DFT results

We ran r2SCAN on Bi₂Pd₄Ba [I4/mcm] and found that its orbital-resolved DOS at EF for Ba 5d (eV⁻¹ per Ba atom) is 0.44, its orbital-resolved DOS at EF for Pd 4d (eV⁻¹ per Pd atom) is 0.36, its orbital-resolved DOS at EF for Bi 6s (eV⁻¹ per Bi atom) is 0.095 and its orbital-resolved DOS at EF for Bi 6p (eV⁻¹ per Bi atom) is 0.69.

When Au₅Pt [Cmmm] is calculated with r2SCAN, the orbital-resolved DOS at EF for Pt 5d (eV⁻¹ per Pt atom) is 0.33 and the orbital-resolved DOS at EF for Au 5d (eV⁻¹ per Au atom) is 0.10.